## TaPdTe3S in P3m1
BEEF-vdW results
mean density of states in a window of roughly ±0.2 eV centred on E_F: 0.577 states/eV per atom

## C49 hafnium disilicide in Cmcm, at 16 GPa
HSE12 results
mean density of states in a window of roughly ±0.2 eV centred on E_F: 0.148 states/eV per atom

## Ca3Au2 in P-3m1
optPBE-vdW results
mean density of states in a window of roughly ±0.2 eV centred on E_F: 0.665 states/eV per atom

## B2 CoAl in Pm-3m, +4.5% shear strain between [001] and [110]
LDA results
mean density of states in a window of roughly ±0.2 eV centred on E_F: 0.463 states/eV per atom
mean carrier speed at the Fermi energy: 3.194 10⁵ m/s
strain energy: 11.22 meV atom⁻¹
σ_shear: 7.328 GPa

## ZrV3 in Fm-3m
r²SCAN results
mean density of states in a window of roughly ±0.2 eV centred on E_F: 1.611 states/eV per atom
mean carrier speed at the Fermi energy: 3.458 10⁵ m/s
Drude plasma energy ħω_p averaged over directions: 6.005 eV
direction-averaged ρλ: 5.404 10⁻¹⁶ Ω m²

## Li2PdAl in F-43m, on the lattice of Li2PdIn
GGA-PBEsol results
mean density of states in a window of roughly ±0.2 eV centred on E_F: 0.405 states/eV per atom
mean carrier speed at the Fermi energy: 7.997 10⁵ m/s

## VSb2 (vanadium diantimonide) in I4/mcm, fixed FeSb2 cell
LDA (VWN) results
mean density of states in a window of roughly ±0.2 eV centred on E_F: 0.931 states/eV per atom

## MgMnNi4Au2N2 in I4/mmm, -3% biaxial (100) strain at constant perpendicular cell length
r²SCAN+rVV10 results
remark: not the ground state
mean density of states in a window of roughly ±0.2 eV centred on E_F: 0.406 states/eV per atom
spin polarization around the Fermi energy: -3.79 %
highest spin magnetic moment among all atomic sites: 3.063 μB
strain energy: 30.19 meV atom⁻¹
mean biaxial stress (tension positive): -15.08 GPa

## B2 TiAl in Pm-3m
r²SCAN results
mean density of states in a window of roughly ±0.2 eV centred on E_F: 0.957 states/eV per atom
mean carrier speed at the Fermi energy: 3.143 10⁵ m/s

## MnIr2 in Cmmm, uniaxial [010] strain of +2.4%
LDA (VWN) results
mean density of states in a window of roughly ±0.2 eV centred on E_F: 1.026 states/eV per atom
spin polarization around the Fermi energy: 37.65 %
highest spin magnetic moment among all atomic sites: 2.577 μB

## Ru7Rh2 in P-31m
r²SCAN+SOC results
mean density of states in a window of roughly ±0.2 eV centred on E_F: 0.979 states/eV per atom

## V5Pd in Cmmm, at 1.5 GPa
MS-PBEl results
remark: doubtful: the cell may not be fully relaxed
mean density of states in a window of roughly ±0.2 eV centred on E_F: 0.913 states/eV per atom

## BaPd2Au4 in I4/mmm
r²SCAN results
mean density of states in a window of roughly ±0.2 eV centred on E_F: 0.343 states/eV per atom

## Fe2PtPd in P4/mmm, +2.4% biaxial (001) strain at constant perpendicular cell length
BLYP+SOC results
mean density of states in a window of roughly ±0.2 eV centred on E_F: 0.799 states/eV per atom
highest spin magnetic moment among all atomic sites: 2.947 μB
largest single-atom μ_orb (magnitude): 0.106 μB

## La2PtAu in Amm2
HSE results
mean density of states in a window of roughly ±0.2 eV centred on E_F: 0.698 states/eV per atom
mean carrier speed at the Fermi energy: 5.060 10⁵ m/s

## Ta4CN in P-3m1
AM05 results
mean density of states in a window of roughly ±0.2 eV centred on E_F: 0.350 states/eV per atom